First-principles data

compound  space group  system  functional  remark  result
hydroxylated (-111) surface of monoclinic HfO2, with 2.3 terminal and 2.3 bridging OH per square nanometre  -  ordered monolayer of the silanetriol C18H40O3Si (O-H* + R-Si(OH)3 → O-Si(OH)2R* + H2O, R = octadecyl), molecular coverage 4.58 nm⁻², 2 per periodic cell  BEEF-vdW on rev-vdW-DF2 geometries  not checked against measurements; the silanes aren't cross-linked  energy of reaction per attached molecule starting from the unfunctionalised substrate and the gas (negative if downhill) -1.30 eV
α-quartz SiO2  P3221  Al on Si's site next to S on O's site, charge +2, spin 1/2, about C1 symmetry, nucleus: Al with 4 O at 1.66 to 1.92 Å and 1 Si at 2.62 Å, part of the defect, 3.57 Å from the atom with the most spin  HSE06  the isotropic part lacks core polarization  isotropic hyperfine parameter a for ²⁷Al -1.25 MHz; ²⁷Al anisotropic hyperfine constant b (A∥ = a + 2b) 0.50 MHz
Ir_1 on Mo(100)  -  -  GGA-PBEsol  the same calculation in r2SCAN+rVV10 missed its lab check on metal adatoms  E_ads (vs. isolated atom, negative = bound) -8.651 eV
Ti3SiC2  P63/mmc  Ca migration by the vacancy mechanism, on Si's site, paired with a vacancy of Si  PBEsol on r2SCAN geometries  the same calculation in r2SCAN missed its lab check  activation energy of diffusion at a fixed vacancy concentration 1.06 eV
Ba/Hf co-doped CaTiO3 perovskite (2 Ba replacing Ca and 2 Hf replacing Ti per 8 f.u.)  -  one SQS supercell, zero stress, Cc symmetry, apc ≤ bpc ≤ cpc  PBEsol on r2SCAN+rVV10 geometries  not checked against measurements  average BEC of Ti along a 6.21 e; ⟨Z*bb⟩ of Ti 6.21 e; mean cc component of the Born effective charge tensor of Ti 5.50 e; average BEC of Hf along a 6.28 e; ⟨Z*bb⟩ of Hf 6.28 e; mean cc component of the Born effective charge tensor of Hf 5.65 e
zinc-blende GaAs  F-43m  Hf on Ga's site, charge +1  HSE06 (partly with r2SCAN force constants) + T-matrix  not checked against measurements; the defect's scattering is probably a little low; a charged defect's resonance can depend on the cell's size; from a small supercell, whose images affect the defect strongly  lowest frequency of resonant phonon scattering, identified from phase shifts, sharp or broad 1.8 THz
beta-silicon nitride  -  P_Si-P_Si pair, net magnetization 0 μB (q = +2), 1 μB (q = +1)  HISS  one charge is never the lowest (negative U); the pair isn't bound at some charges; such values missed their lab check  vertical emission energy for radiative electron capture at charge state +2 1.22 eV; vertical absorption energy for exciting an electron from the defect at charge +1 to the conduction band 4.87 eV; vertical PL energy, valence band hole captured by the defect at q = +1 1.75 eV; E_abs for hole photoemission to the valence band from q = +2 (vertical) 5.40 eV
W2C (ditungsten carbide)  P-31m  Bi_W center  optB86b-vdW on r2SCAN geometries  not checked against measurements  defect formation energy of dissolved Bi, chemical potentials fixed by bulk Bi and bulk W 5.49 eV
solid Cu(tmeda)(C6F12O3) (C6F12O3 has SMILES [O-]C(OC([O-])(C(F)(F)F)C(F)(F)F)(C(F)(F)F)C(F)(F)F)  -  molecular solid, space group P1, 2 formula units in the primitive cell  r2SCAN-D4//rev-vdW-DF2  the same calculation in rev-vdW-DF2 missed its lab check on differences between like compounds  static sublimation energy without vibrational contributions 140.6 kJ/mol; Δ_subH at 298 K (approximated by static Δ_subE − 2RT) 135.7 kJ/mol; D4 London dispersion contribution to the sublimation energy (no vibrations) 62.0 kJ/mol
TS1 of In-O bond cleavage in the In2O3 cluster model In(OH)2(H2O)-OIn(OH)2(H2O) by H2O2 in water, with the O-O bond of H2O2 retained  -  3 further explicit waters, etchant at 1 mol/L, a path on which the metal first binds the new group; at this point: In-O forms and H transfer  B3LYP-D4/C-PCM  -  In–O_LG distance (LG: leaving group) 2.184 Å; imaginary frequency magnitude 594 cm⁻¹; length of the forming In–O bond 2.362 Å; attack angle relative to the bond to the leaving group 77 degrees
pristine tungsten (110) substrate  -  C atom (bonded to 2 H and C, and to 3 W of the surface) of intact adsorbed C2H4, θ = 0.88 nm⁻²  r2SCAN on r2SCAN+rVV10 geometries  -  net Bader charge of the carbon atom in the ground state -0.55 e; Bader atomic charge q(C) in the core-hole final state, hole charge counted -1.24 e; adsorbate's uptake of Bader electrons in response to core ionisation (overstates the charge transfer) 0.70
substitutional Rh at the Ni site 4.3 Å below the Al-terminated NiAl(100) surface  -  -  r2SCAN+rVV10 on rescaled rev-vdW-DF2 geometries  the same calculation in rev-vdW-DF2 missed its lab check on pure metals; the clean slab may be magnetic  formation energy of substitutional Rh on the Ni site, referenced to solid Rh and ferromagnetic solid Ni -0.73 eV